A neutral Y interstitial in Mg3Y3PdAuCu in P3 (27-atom cell) was studied in r²SCAN+SOC (remark: doubtful: a label or description may not fit the structure that was computed), where its N(E) within ~0.4 eV of EF equals 0.641 states/eV per atom.